DFT results

crystal	space group	case	method	average DOS within approximately ±0.4 eV of the Fermi level [states/eV per atom]
Ti2NbMo5	I4/mmm	-	mBEEF	0.952
CoPdZnO4	Imma	-	DFT-r2SCAN	0.337
Au7AgIn6Sn2	Pmm2	neutral Au vacancy (site 2 of 5), 32-atom cell	HISS	0.275
Ag4Zn8Ga	Pmm2	substitutional Cd impurity at the Ag site (site 3 of 4), doped with 25% cadmium	SG4	0.269
ordered Zn1.5Cd0.5GePbAs4	C2	-	AM05	0.159
Nb14WPt	Cmmm	neutral Nb vacancy defect (site 3 of 6), 32-atom supercell	N12	1.093
Ti3Sn	Pm-3n	neutral Ti vacancy defect, 32-atom supercell	DFT-HSE06	1.015
YScPt4Al2	P-6m2	Ge substituting for Al, 1 in 8	DFT-HSE06	0.415